Calculated properties

monoclinic MgCdZn2O4 [Pm]
functional: MACE-MPA-0 (machine-learned potential)
remark: without LO-TO splitting
top zone-centre optical mode: 547 cm^-1